According to r²SCAN, Al38VN39 in Cm has a shear modulus of 129 GPa and a Young's modulus of 320 GPa.
At the HSE06+D3 level, YCd(OH)3Cl2 in P21/m shows a calculated band gap of 2.70 eV.
According to rev-vdW-DF2, ordered W0.5Mo0.5S2 in #7 has a volume of 17.9 Å³ per atom.
According to r²SCAN, Sc2Hf3N5 in #139 (slab: large) has an adsorption energy of H by r2SCAN of -0.66 eV.
At the r²SCAN level, Na6O(SeO4)2 in #225 shows a density of 3.03 g/cm³, an energy above competing phases of 18 meV/atom and a cohesive energy of 3.65 eV/atom.
According to r²SCAN, WAs2O7 in #14 has a shear modulus of 54 GPa and a Young's modulus of 137 GPa.
At the a fit to the RPA's screening (on r2SCAN's bands) level, LiBiS2 in #166 shows an inverse range of the screening of 1.22 Å⁻¹.
At the r²SCAN level, BiSbO3 in #4 shows a calculated least direct gap of 2.47 eV.
According to r²SCAN, orthorhombic Ni2Si has a spin polarisation of the current, negative for the minority spin of 0.00 %, a lowest plasma frequency of any direction of 4.16 eV, a highest plasma frequency of any direction of 4.50 eV, a resistivity times mean free path of 11.6 10⁻¹⁶ Ω m², a resistivity times mean free path, along the best axis of 10.5 10⁻¹⁶ Ω m² and a resistivity times mean free path, along the worst axis of 12.9 10⁻¹⁶ Ω m².
According to a learned potential, on a structure that the potential relaxed and DFT didn't, K2Na2B5C2N3 in C2 has a volume by a learned potential, on a structure that it relaxed and DFT didn't of 17.41 Å³ per atom, a formation energy by a learned potential, on a structure that it relaxed and DFT didn't of -0.619 eV per atom and an energy above rivals by a learned potential, on a structure that it relaxed and DFT didn't of 58 meV per atom.
According to r²SCAN, a He_i center in Ti8MoC6Sb2 in #8 has a binding energy of one added He atom of -1.27 eV, a volume that one added He atom takes up of 4.1 Å³ and a change of the cell's net moment with one He atom added of -1.99 μB.
According to r²SCAN, Ba2AgO(PO4) in Pbcm has a magnetic moment of 0.00 μB per atom.
According to r²SCAN, MgZr12TlC6Te4 in #174 has a density of 7.20 g/cm³, an energy above competing phases of 46 meV/atom, a cohesive energy of 6.18 eV/atom and a states at Fermi level of 0.20 per eV per atom.
At the HSE level, NbO(PO4) in P4/n shows a calculated band gap of 4.97 eV.
At the r2SCAN+rVV10 level, a neutral Cd vacancy in Cd4TeSeS2 in I-42m shows a change of the net moment by a vacancy of 0.00 μB.
At the r²SCAN level, the (21-1) surface of Ti5Re2O14 in P21/c shows an ionization energy of 5.66 eV.